{"compound": "the reaction Ti(CH3NCH2)(N(CH3)2)Cl2* → Ti(N(CH3)2)Cl2* + CH3NCH2* on Si/Ti-terminated Ti5Si3(0001)", "method": "rev-vdW-DF2", "remark": "the program warned about an electronic state", "Ti-N distance in the transition state (breaking bond) [Å]": 2.65, "magnitude of the transition state's imaginary frequency (rigid slab) [cm-1]": 101, "net Bader charge on the adsorbate in the transition state [e]": -1.13, "zero-point correction to the forward barrier [eV]": -0.02}